Simulation summary

When Ga₂CuAsSe₂ (Cmc2₁) is calculated with r²SCAN, the field gradient Vzz (Cu) is -3.72 ×10²¹ V/m², the field gradient's asymmetry (Cu) is 0.86, the quadrupole coupling size (Cu) is 19.8 MHz, the highest NQR line (Cu) is 11.0 MHz, the field gradient Vzz (Ga) is -8.40 ×10²¹ V/m² and the field gradient's asymmetry (Ga) is 0.12.

We ran r²SCAN+rVV10 on MgLa₂Sb₄ (P4̄m2) and found that its electrons per atom (filled shells, Sb 5p) is 3.7 and its band centre from the Fermi level (filled shells, Sb 5p) is -1.91 eV.

When LaAuS2 (P21/m) is calculated with r²SCAN+rVV10, the elastic constant (C11) is 74.8 GPa, the elastic constant (C12) is 29.6 GPa, the elastic constant (C13) is 26.8 GPa, the elastic constant (C22) is 108 GPa, the elastic constant (C23) is 35.5 GPa and the elastic constant (C33) is 42.9 GPa.

When Rb3LiS2 (Ibam) is calculated with r²SCAN+rVV10, the volume is 30 Å³/atom.

We ran r²SCAN on Pd₈LaBaB₂ (P6/mmm) and found that its unscreened plasma energy of free electrons is 3.37 eV, its least unscreened plasma energy over polarisations is 2.59 eV, its lowest plasmon is 8.79 eV, its sunlight absorbed by an opaque piece is 45 %, its daylight through a 10 nm film is 24 % and its width of hyperbolic range is 0.00 eV.

We ran r²SCAN on ZnLiK₂F₆ (Fm3̄m) and found that its reflectance (450 nm) is 7 %, its reflectance (550 nm) is 4 %, its reflectance (633 nm) is 0.0 % and its reflectance (650 nm) is 0.0 %.

When NaRbCsSb (P3̄m1) is calculated with HSE, the computed band gap is 1.0 eV.

When Ba2Rh3PdBi4 (P-4m2) is calculated with r²SCAN+rVV10, the mean Bader charge (Ba) is 1.27 e, the mean Bader charge (Rh) is -0.71 e, the mean Bader charge (Pd) is -0.53 e and the mean Bader charge (Bi) is 0.03 e.

When ZrHf₂P₂ (P4/mbm) is calculated with r²SCAN, the computed band gap with spin-orbit coupling is 0.00 eV.

We ran r²SCAN+U on Nb₂CrO₆ (C2/c) and found that its volume is 13 Å³/atom.

We ran r²SCAN on CsCuF6 (R-3m) and found that its quadrupole coupling size (Cu) is 1.23 MHz, its highest NQR line (Cu) is 0.614 MHz, its field gradient Vzz (F) is 32.0 ×10²¹ V/m² and its field gradient's asymmetry (F) is 0.04.

When AuPtPdSc (I4̄m2) is calculated with r²SCAN, the quadrupole coupling size (Pd) is 139 MHz and the highest NQR line (Pd) is 41.8 MHz.

When Sr4CoMn2O9 (P1) is calculated with r²SCAN+U, the magnetic moment is 0.1 μB/atom.

We ran r²SCAN on ScNiPtGa (P-3m1) and found that its states at Fermi level with spin-orbit coupling is 0.54 per eV per atom.

We ran r²SCAN on Ru₂SrSb₂ (I4/mmm) and found that its states at the Fermi level is 0.31 per eV per atom.

We ran r²SCAN on CrAlPt₂O₈ (Immm) and found that its states at the Fermi level is 0.31 per eV per atom.